Simulation summary

ordered NbW0.75Mo0.25 [No. 6], -3% biaxial strain parallel to (001)
functional: DFT-PBE
volume: 16.5 Å³/atom

RhCuAl4 [P4/mmm]
functional: DFT-PBEsol
lattice constant a: 4.246 Å
lattice constant c: 5.442 Å
density: 4.645 g/cm³
mean distance to the nearest neighbour: 2.521 Å
shortest distance from Al to its first shell of neighbours: 2.521 Å
longest distance from Al to its first shell of neighbours: 3.002 Å

Cd8SSeTe6 [Pmm2], -1% biaxial strain in the (100) plane
functional: PET-OMAD-S (machine-learned potential)
volume: 31.8 Å³/atom

CaBe2As2 [No. 164], uniaxially strained by +2% along [0001]
functional: PET-OMAD-S+D3(BJ) (machine-learned potential)
volume: 16.8 Å³/atom